Simulation summary

CdZnSSe [P3m1], -2.4% biaxial strain in the (0001) plane by HSE06 => out-of-plane strain ε⊥ for the (0001) orientation 1.737 %
TaMo6 [R-3m], +2% isotropic strain within the (0001) plane by r2SCAN => out-of-plane strain ε⊥ for the (0001) orientation -1.798 %
MgTe [R3m], -1% biaxial strain in the (0001) plane by r2SCAN => out-of-plane strain ε⊥ for the (0001) orientation 0.805 %
TaSe2 [R-3m], +1% isotropic strain within the (0001) plane by r2SCAN+D3(BJ) => out-of-plane strain ε⊥ for the (0001) orientation -0.412 %
TaWMo2S8 [P3m1], +1% isotropic strain within the (0001) plane by r2SCAN+D3(BJ) => out-of-plane strain ε⊥ for the (0001) orientation -0.321 %
Li3MoO3F3 [R3], +1% isotropic strain within the (0001) plane by r2SCAN => out-of-plane strain ε⊥ for the (0001) orientation -0.489 %
Al6PAs2Sb3 [P3m1], +0.75% isotropic strain within the (0001) plane by r2SCAN => out-of-plane strain ε⊥ for the (0001) orientation -0.318 %
Sn2As2Te5 [P-3m1], +2% biaxial strain in the (0001) plane by r2SCAN+rVV10 => out-of-plane strain ε⊥ for the (0001) orientation -2.473 %
CuSc2O [R3m], -3% isotropic strain within the (0001) plane by r2SCAN => out-of-plane strain ε⊥ for the (0001) orientation 2.225 %
LaAl2Si2 [P-3m1], +3% isotropic strain within the (0001) plane by r2SCAN => out-of-plane strain ε⊥ for the (0001) orientation -2.236 %
Mg3ZnO4 [P-6m2], +1.5% biaxial strain in the (0001) plane by r2SCAN => out-of-plane strain ε⊥ for the (0001) orientation -1.054 %
Ba3HfZrTiO9 [P3m1], +1% isotropic strain within the (0001) plane by HSE06 => out-of-plane strain ε⊥ for the (0001) orientation -0.630 %
Be3ZnS2Se2 [R3m], -1.5% isotropic strain within the (0001) plane by r2SCAN => out-of-plane strain ε⊥ for the (0001) orientation 0.655 %
AlZn3 [R-3m], +1.5% isotropic strain within the (0001) plane by r2SCAN (remark: doubtful: the k-mesh, or the interpolation on it, may be too coarse) => out-of-plane strain ε⊥ for the (0001) orientation -1.601 %
Al2B6N5P3 [P3m1], -3% isotropic strain within the (0001) plane by r2SCAN => out-of-plane strain ε⊥ for the (0001) orientation 0.679 %
TeS2 [P-3m1], -1.5% biaxial strain in the (0001) plane by r2SCAN+D3(BJ) (remark: doubtful) => out-of-plane strain ε⊥ for the (0001) orientation 1.388 %
GaAl2N3 [P63mc], -0.5% isotropic strain within the (0001) plane by r2SCAN => out-of-plane strain ε⊥ for the (0001) orientation 0.257 %
HfMo2O8 [P-3m1], -3.6% isotropic strain within the (0001) plane by HSE06+D3 (remark: doubtful: two programs disagree under rVV10) => out-of-plane strain ε⊥ for the (0001) orientation 6.579 %
Mg2Cd5STe6 [R3m], +2.4% isotropic strain within the (0001) plane by HSE06 => out-of-plane strain ε⊥ for the (0001) orientation -1.824 %
Ba2IrCu [R3m], +1.5% biaxial strain in the (0001) plane by r2SCAN => out-of-plane strain ε⊥ for the (0001) orientation -0.587 %
Y2In2S [R-3m], +1% isotropic strain within the (0001) plane by r2SCAN => out-of-plane strain ε⊥ for the (0001) orientation -0.667 %
NiCN2 [R-3m], -3% isotropic strain within the (0001) plane by HSE06 => out-of-plane strain ε⊥ for the (0001) orientation 1.286 %
LaAuGa2 [R-3m], -1.5% isotropic strain within the (0001) plane by r2SCAN => out-of-plane strain ε⊥ for the (0001) orientation 1.657 %
Sn2Si7C [R3m], -0.75% isotropic strain within the (0001) plane by r2SCAN => out-of-plane strain ε⊥ for the (0001) orientation 0.333 %